| formula | system | method | remark | isotropic Ge-73 hyperfine coupling constant of the atom with the largest spin density, charge state +1 [MHz] |
|---|---|---|---|---|
| regular Ge-Ge bond with added NH near the interface of nitrided GeO2 on Ge(001) | 1.1 Å deep in Ge, measured from interface 2 | HSE06 | one site in one model; this method missed its lab check | -345.4 |